Formula & Space group & Method & E$_f$ [eV per atom] \\
\hline
PNHBr5 & Cm & r²SCAN+D4 & -0.21 \\
N$_5$TaTi$_4$ & P$\bar{6}$m2, no. 187 & DFT-r2SCAN & -1.79 \\